## P4/mbm Mo3B2(100) on P-3m1 HfTe2(0001)
r2SCAN+rVV10 results
ideal work of separation (W_sep): 1.52 J m-2
shortest distance across the interface: 2.35 Å
contact potential: -0.948 eV